Simulation summary

the aqueous cleavage of the Ge-O bond of GeH2(GeH3)-OH (a cluster model of germanium) by HF2⁻, 3 further explicit waters, etchant at 1 mol/L, an alternative to the lowest path found, associative path
functional: LC-ωPBE-D3(BJ)/SMD//B3LYP-D4
remark: this method missed its lab check; rough, as a constrained structure stands in for a saddle
Δ‡G at 25 °C (greatest increase from the reactants or any preceding local minimum): 60.5 kJ mol⁻¹

aqueous reaction of H₃PO₄ with Si(NH₂)₃–NHSiF₃ (a molecular model of silicon nitride) to cleave the Si–N linkage, 3 further explicit waters, etchant at 1 mol/L, associative path
functional: ωB97M-V/C-PCM//B3LYP-D4
remark: this method missed its lab check; probably overstates the barrier, as another protonated group would leave first; ωB97M-V's Si-N barriers are far below those from measured etch rates
overall free-energy barrier ΔG‡ (25 °C, largest climb from the reactants or any earlier minimum, even an off-pathway one): 140.7 kJ mol⁻¹
lg(k/s⁻¹) per bond from Eyring theory at 25 °C and c(etchant) = 1 mol/L: -11.9

Si-H bond cleavage in Si(GeH₃)₂(OH)-H (SiGe cluster model) by aqueous HF₂⁻, 3 further explicit waters, etchant at 1 mol/L, associative path
functional: LC-ωPBE-D3(BJ)/SMD//B3LYP-D4
remark: this method missed its lab check
Δ‡G at 25 °C (greatest increase from the reactants or any preceding local minimum): 78.8 kJ mol⁻¹
lg(k/s⁻¹) per bond from Eyring theory at 25 °C and c(etchant) = 1 mol/L: -1.0

neutral Si–O bond hydrolysis in Si(OH)₃–OSi(OH)₃ (SiO₂ cluster model) in water, 4 further explicit waters, in pure water, an alternative to the lowest path found, associative path
functional: ωB97M-V/C-PCM//B3LYP-D4
remark: this method missed its lab check
Δ‡G at 25 °C (greatest increase from the reactants or any preceding local minimum): 89.0 kJ mol⁻¹

aqueous cleavage of the Ge-Ge bond of GeH2(GeH3)-GeH3 (a cluster model of germanium) by acid hydrolysis with H3O⁺, 3 further explicit waters, etchant at 1 mol/L, direct path with no adduct
functional: ωB97M-V/SMD//B3LYP-D4
remark: this method missed its lab check; ωB97M-V's barriers for Ge and SiGe are far above those from measured etch rates
Δ‡G at 25 °C (greatest increase from the reactants or any preceding local minimum): 192.7 kJ mol⁻¹
lg(k/s⁻¹) per bond from Eyring theory at 25 °C and c(etchant) = 1 mol/L: -21.0
dilute-limit log k at 25 °C (k = second-order Eyring rate constant per bond in M⁻¹ s⁻¹): -21.0

the aqueous oxidation of the Si-P bond of SiH2(OH)-PH2 (a cluster model of phosphorus-doped silicon) by peracetic acid, 3 further explicit waters, etchant at 1 mol/L, multistep oxidation
functional: ωB97M-V/C-PCM//B3LYP-D4
remark: this method missed its lab check; B3LYP-D4 and ωB97M-V disagree, so the saddle may be misplaced
Δ‡G at 25 °C (greatest increase from the reactants or any preceding local minimum): 92.1 kJ mol⁻¹
lg(k/s⁻¹) per bond from Eyring theory at 25 °C and c(etchant) = 1 mol/L: -3.3

the aqueous cleavage of the Ta-O bond of TaO(OH)2-OTaO(OH)2 (a cluster model of Ta2O5) by HF2⁻ with NH4⁺, 3 further explicit waters, etchant at 1 mol/L, its parts already together, a path on which the metal first binds the new group
functional: r2SCAN-D4/SMD//B3LYP-D4
remark: this method missed its lab check; rough, as its top isn't a saddle; the metal has fewer neighbors than in many solids, so may react far more easily than its film; the metal may hold too few waters; ωB97M-V's barriers on metals are below measured ones; forms with a further bridge, which can be much lower, were left out
Δ‡G at 25 °C (greatest increase from the reactants or any preceding local minimum): 67.6 kJ mol⁻¹
log10 of the reaction rate per bond in 1/s from the Eyring equation at 25 °C with the preassociated etchant complex at 1 M: 1.0

wet-etch reaction in which aqueous NH₂O⁻ breaks the Si-Si bond of silicon modeled as a SiH(SiH₃)₂-SiH₃ cluster, 3 further explicit waters, etchant at 1 mol/L, associative path
functional: DLPNO-CCSD(T)/CBS//B3LYP-D4 plus ωB97M-V/SMD solvation
remark: this method missed its lab check
Δ‡G at 25 °C (greatest increase from the reactants or any preceding local minimum): 82.0 kJ mol⁻¹
lg(k/s⁻¹) per bond from Eyring theory at 25 °C and c(etchant) = 1 mol/L: -1.6

the aqueous cleavage of the Si-H bond of Si(SiH3)(OH)2-H (a cluster model of silicon) by HF, 3 further explicit waters, etchant at 1 mol/L, an alternative to the lowest path found, associative path
functional: PBE0-D3(BJ)/SMD//B3LYP-D4
remark: this method missed its lab check
Δ‡G at 25 °C (greatest increase from the reactants or any preceding local minimum): 61.2 kJ mol⁻¹

reaction of the F⁻ anion with the silicon nitride model compound Si(NH₂)₂F-NH₂ to break the Si–N bond under aqueous conditions, 3 further explicit waters, etchant at 1 mol/L, associative path
functional: PBE0-D3(BJ)/SMD//B3LYP-D4
remark: this method missed its lab check; ωB97M-V's Si-N barriers are far below those from measured etch rates
Δ‡G at 25 °C (greatest increase from the reactants or any preceding local minimum): 89.0 kJ mol⁻¹
lg(k/s⁻¹) per bond from Eyring theory at 25 °C and c(etchant) = 1 mol/L: -2.8

HF-facilitated reaction of water with Si(OH)₃-F that breaks the Si–F bond in aqueous solution, 3 further explicit waters, etchant at 1 mol/L, an alternative to the lowest path found, associative path
functional: r2SCAN-D4/SMD//B3LYP-D4
remark: this method missed its lab check
Δ‡G at 25 °C (greatest increase from the reactants or any preceding local minimum): 74.3 kJ mol⁻¹

cleavage of the Si–O bond by H₃PO₄ in water for the Si(OH)₂F-OSi(OH)₃ cluster model of SiO₂, 3 further explicit waters, etchant at 1 mol/L, an alternative to the lowest path found, associative path
functional: PBE0-D3(BJ)/SMD//B3LYP-D4
remark: this method missed its lab check
Δ‡G at 25 °C (greatest increase from the reactants or any preceding local minimum): 53.7 kJ mol⁻¹

H₃O⁺-mediated Si–N hydrolysis in the SiN_x cluster model Si(OH)₃-NHSi(OH)₃ in aqueous acid, 3 further explicit waters, etchant at 1 mol/L, associative path
functional: ωB97M-V/SMD//B3LYP-D4
remark: this method missed its lab check; ωB97M-V's Si-N barriers are far below those from measured etch rates
Δ‡G at 25 °C (greatest increase from the reactants or any preceding local minimum): 38.4 kJ mol⁻¹
lg(k/s⁻¹) per bond from Eyring theory at 25 °C and c(etchant) = 1 mol/L: 6.1
dilute-limit log k at 25 °C (k = second-order Eyring rate constant per bond in M⁻¹ s⁻¹): 6.1

wet-etch step in which OH⁻(aq) breaks the Si-Si bond of Si(GeH₃)₂(OH)-SiH₃ (cluster model of SiGe), 3 further explicit waters, etchant at 1 mol/L, associative path
functional: r2SCAN-D4/SMD//B3LYP-D4
remark: this method missed its lab check
Δ‡G at 25 °C (greatest increase from the reactants or any preceding local minimum): 57.2 kJ mol⁻¹
lg(k/s⁻¹) per bond from Eyring theory at 25 °C and c(etchant) = 1 mol/L: 2.8

the aqueous cleavage of the Si-O bond of Si(OH)3-OAl(OH)3⁻ (a cluster model of a silicate of Al) by HF, 3 further explicit waters, etchant at 1 mol/L, associative path
functional: r2SCAN-D4/SMD//B3LYP-D4
remark: this method missed its lab check; the metal has fewer neighbors than in many solids, so may react far more easily than its film; the metal may hold too few waters; forms with a further bridge, which can be much lower, were left out
Δ‡G at 25 °C (greatest increase from the reactants or any preceding local minimum): 55.2 kJ mol⁻¹
lg(k/s⁻¹) per bond from Eyring theory at 25 °C and c(etchant) = 1 mol/L: 3.1

aqueous Si-Si bond oxidation reaction Si(SiH₃)(OH)F-SiH₃ + H₂O₂ (cluster model of silicon), 3 further explicit waters, etchant at 1 mol/L, multistep oxidation
functional: r2SCAN-D4/SMD//B3LYP-D4
remark: this method missed its lab check
Δ‡G at 25 °C (greatest increase from the reactants or any preceding local minimum): 38.2 kJ mol⁻¹
lg(k/s⁻¹) per bond from Eyring theory at 25 °C and c(etchant) = 1 mol/L: 6.1

Si-O cleavage by aqueous HF/H₃PO₄ in a SiF₃-OSiH₃ cluster representing SiO₂, 3 further explicit waters, etchant at 1 mol/L, its parts already together, associative path
functional: r2SCAN-D4/SMD//B3LYP-D4
remark: this method missed its lab check
Δ‡G at 25 °C (greatest increase from the reactants or any preceding local minimum): 34.8 kJ mol⁻¹
log10 of the reaction rate per bond in 1/s from the Eyring equation at 25 °C with the preassociated etchant complex at 1 M: 6.7

the aqueous cleavage of the Si-O bond of Si(OH)3-OSiH3 (a cluster model of SiO2) by H2PO4⁻, 3 further explicit waters, etchant at 1 mol/L, an alternative to the lowest path found, associative path
functional: ωB97M-V/SMD//B3LYP-D4
remark: this method missed its lab check
Δ‡G at 25 °C (greatest increase from the reactants or any preceding local minimum): 64.5 kJ mol⁻¹

neutral Ge–Si bond hydrolysis in GeH₂(SiH₃)–SiH₃ (SiGe cluster model) in water, 3 further explicit waters, in pure water, direct path with no adduct
functional: r2SCAN-D4/SMD//B3LYP-D4
remark: this method missed its lab check; ωB97M-V's barriers for Ge and SiGe are far above those from measured etch rates
Δ‡G at 25 °C (greatest increase from the reactants or any preceding local minimum): 197.2 kJ mol⁻¹
log10 of the Eyring rate constant per bond (s⁻¹) in pure water at 25 °C: -21.8

the aqueous cleavage of the Si-O bond of Si(OH)3-OSiH3 (a cluster model of SiO2) by H2F3⁻, 3 further explicit waters, etchant at 1 mol/L, an alternative to the lowest path found, associative path
functional: ωB97M-V/SMD//B3LYP-D4
remark: this method missed its lab check
Δ‡G at 25 °C (greatest increase from the reactants or any preceding local minimum): 48.8 kJ mol⁻¹

aqueous cleavage of the Si-C bond of Si(OH)3-C≡CH (a cluster model of a low-k film, as made or after a plasma) by acid hydrolysis with H3O⁺, 3 further explicit waters, etchant at 1 mol/L, an alternative to the lowest path found, associative path
functional: r2SCAN-D4/SMD//B3LYP-D4
remark: this method missed its lab check; probably too high, as the hydronium must stay beside the bond
Δ‡G at 25 °C (greatest increase from the reactants or any preceding local minimum): 130.9 kJ mol⁻¹

B–O bond rupture in the monoanion [BF₂(OH)-OH]⁻ on reaction with HF in aqueous medium, 3 further explicit waters, etchant at 1 mol/L, an alternative to the lowest path found, direct path with no adduct
functional: LC-ωPBE-D3(BJ)/SMD//B3LYP-D4
remark: this method missed its lab check
Δ‡G at 25 °C (greatest increase from the reactants or any preceding local minimum): 79.9 kJ mol⁻¹

rupture of the silicon–carbon bond of the low-k organosilicate model compound SiF₃-CH₃ by the HF₂⁻ anion in an aqueous medium, 2 further explicit waters, etchant at 1 mol/L, associative path
functional: ωB97M-V/C-PCM//B3LYP-D4
remark: this method missed its lab check
Δ‡G at 25 °C (greatest increase from the reactants or any preceding local minimum): 120.5 kJ mol⁻¹
lg(k/s⁻¹) per bond from Eyring theory at 25 °C and c(etchant) = 1 mol/L: -8.3

splitting in aqueous solution, by the F⁻ anion with the NH₄⁺ cation, of the Si–N bond in the Si(NH₂)₃-N(SiH₃)₂ cluster used to model silicon nitride, 3 further explicit waters, etchant at 1 mol/L, its parts already together, an alternative to the lowest path found, associative path
functional: r2SCAN-D4/SMD//B3LYP-D4
remark: this method missed its lab check; ωB97M-V's Si-N barriers are far below those from measured etch rates
Δ‡G at 25 °C (greatest increase from the reactants or any preceding local minimum): 81.5 kJ mol⁻¹

aqueous cleavage of the Si-O bond of SiF2-O in the ring SiF2O(SiH2O)4 (a cluster model of SiO2) by HF, 3 further explicit waters, etchant at 1 mol/L, an alternative to the lowest path found, associative path
functional: ωB97M-V/C-PCM//B3LYP-D4
remark: this method missed its lab check
Δ‡G at 25 °C (greatest increase from the reactants or any preceding local minimum): 51.7 kJ mol⁻¹

aqueous cleavage of the Ge-F bond of Ge(OH)3-F by H2O2 (keeping its O-O bond), 3 further explicit waters, etchant at 1 mol/L, associative path
functional: ωB97M-V/C-PCM//B3LYP-D4
remark: this method missed its lab check
Δ‡G at 25 °C (greatest increase from the reactants or any preceding local minimum): 48.3 kJ mol⁻¹
lg(k/s⁻¹) per bond from Eyring theory at 25 °C and c(etchant) = 1 mol/L: 4.3

cleavage of the Si–O bond of Si(CH₃)(OH)₂–OSiH₃, a molecular model of a low-κ organosilicate dielectric, by HF together with HCl in water, 3 further explicit waters, etchant at 1 mol/L, its parts already together, an alternative to the lowest path found, associative path
functional: r2SCAN-D4/SMD//B3LYP-D4
remark: this method missed its lab check
Δ‡G at 25 °C (greatest increase from the reactants or any preceding local minimum): 59.4 kJ mol⁻¹

F⁻-assisted hydrolysis of the Si–N bond in the silicon nitride cluster model Si(NH₂)₂F-NHSiH₃ in aqueous solution, 3 further explicit waters, etchant at 1 mol/L, a second alternative to the lowest path found, associative path
functional: LC-ωPBE-D3(BJ)/SMD//B3LYP-D4
remark: this method missed its lab check; ωB97M-V's Si-N barriers are far below those from measured etch rates
Δ‡G at 25 °C (greatest increase from the reactants or any preceding local minimum): 68.9 kJ mol⁻¹

the aqueous oxidation of the Ge-Si bond of GeH3-SiH3 (a cluster model of SiGe) by peracetic acid, 3 further explicit waters, etchant at 1 mol/L, one-step oxidation
functional: ωB97M-V/C-PCM//B3LYP-D4
remark: this method missed its lab check; ωB97M-V's barriers for Ge and SiGe are far above those from measured etch rates
Δ‡G at 25 °C (greatest increase from the reactants or any preceding local minimum): 129.2 kJ mol⁻¹
lg(k/s⁻¹) per bond from Eyring theory at 25 °C and c(etchant) = 1 mol/L: -9.8

Si–Si bond-breaking reaction in H2O solution between HF and an edge SiH₂-Si unit of the H-saturated Si10 cage representing a silicon (100) facet, 3 further explicit waters, etchant at 1 mol/L, direct path with no adduct
functional: PBE0-D3(BJ)/SMD//B3LYP-D4
remark: this method missed its lab check
Δ‡G at 25 °C (greatest increase from the reactants or any preceding local minimum): 114.3 kJ mol⁻¹
lg(k/s⁻¹) per bond from Eyring theory at 25 °C and c(etchant) = 1 mol/L: -7.2

aqueous cleavage of the Si-N bond of Si(OH)3-NHSiH3 (a cluster model of silicon nitride) by NH2OH (by its O), 3 further explicit waters, etchant at 1 mol/L, associative path
functional: PBE0-D3(BJ)/SMD//B3LYP-D4
remark: this method missed its lab check; ωB97M-V's Si-N barriers are far below those from measured etch rates
Δ‡G at 25 °C (greatest increase from the reactants or any preceding local minimum): 76.3 kJ mol⁻¹
lg(k/s⁻¹) per bond from Eyring theory at 25 °C and c(etchant) = 1 mol/L: -0.6

rupture of the silicon–oxygen bond of the low-k organosilicate model compound Si(CH₃)(OH)₂-OSi(OH)₃ by the OH⁻ anion in an aqueous medium, 3 further explicit waters, etchant at 1 mol/L, associative path
functional: r2SCAN-D4/SMD//B3LYP-D4
remark: this method missed its lab check
Δ‡G at 25 °C (greatest increase from the reactants or any preceding local minimum): 62.9 kJ mol⁻¹
lg(k/s⁻¹) per bond from Eyring theory at 25 °C and c(etchant) = 1 mol/L: 1.8